compound & space group & system & theory & theoretical energy gap [eV] \\
\hline
SnPb4Se2Te3 & #166 & +2.25% biaxial strain in the (0001) plane & GGA-PBEsol & 0.00 \\
Al2SSe2 & Cc & - & TASK & 4.42 \\